DFT results

- Al<sub>4</sub>AuLa<sub>2</sub>Pd<sub>3</sub> (P-4m2): r2SCAN meta-GGA electrons per atom (filled shells, Au 5d) 9.5, band centre from the Fermi level (filled shells, Au 5d) -5.44 eV, electrons per atom (filled shells, Al 3p) 2.1, band centre from the Fermi level (filled shells, Al 3p) -2.66 eV
- AuBa<sub>3</sub>In<sub>2</sub> (C2/c): r2SCAN meta-GGA electrons per atom (filled shells, In 5p) 3.0, band centre from the Fermi level (filled shells, In 5p) -1.37 eV